Calculated properties

Calculations on a substitutional Br impurity at the Te site (Br$_\text{Te}$) (next to 6 Bi) in a sheet of Bi2 Ge1 Te4 (doped with 6.25% bromine, biaxially strained in-plane by +3%) with hybrid DFT (HSE06) (remark: doubtful) yield a M$_{tot}$ per cell of 0.499 Bohr magnetons and a largest atomic spin magnetic moment of 0.038 Bohr magnetons.
Calculations on the (10-10) surface of AgRhO2 (P63/mmc) (7.9 Å film) with MACE-MPA-0+D3(BJ) (machine-learned potential) yield a specific surface energy of 1.2 J m-2.